DFT results

According to GGA-PBE, SnSiGe2 (R3m) (+1% biaxial strain in the (0001) plane) has a lattice constant a of 4.215 Å, a lattice constant c of 20.44 Å, a density of 4.626 g/cm³, a mean distance to the nearest neighbour of 2.499 Å, a shortest distance from Ge to its first shell of neighbours of 2.416 Å and a longest distance from Ge to its first shell of neighbours of 2.689 Å.
According to GGA-PBE, BeZnS2 (P3m1) has a lattice constant a of 3.640 Å, a lattice constant c of 6.029 Å, a density of 3.325 g/cm³, a mean distance to the nearest neighbour of 2.176 Å, a shortest distance from Zn to its first shell of neighbours of 2.300 Å and a longest distance from Zn to its first shell of neighbours of 2.337 Å.
According to r²SCAN, Ta3VO10 (Amm2) (-1.6% biaxial strain in the (001) plane) has a lattice constant a of 6.886 Å, a lattice constant b of 6.914 Å, a lattice constant c of 9.350 Å, a density of 5.624 g/cm³, a mean distance to the nearest neighbour of 1.811 Å and a shortest distance from Ta to its first shell of neighbours of 1.843 Å.
At the r²SCAN level, Hf4ZrNbN6 (P3m1) shows a lattice constant a of 3.184 Å, a lattice constant c of 15.67 Å, a density of 11.85 g/cm³, a mean distance to the nearest neighbour of 2.236 Å, a shortest distance from Nb to its first shell of neighbours of 2.267 Å and a longest distance from Nb to its first shell of neighbours of 2.268 Å.